We ran r2SCAN+rVV10//rev-vdW-DF2 on cyclo-CCHCHCHCH_ads at the Ru(0001) surface (remark: the same calculation in rev-vdW-DF2 missed its lab check) and found that its formation energy with CH₄(g) and H₂(g) as reference states is 5.04 eV.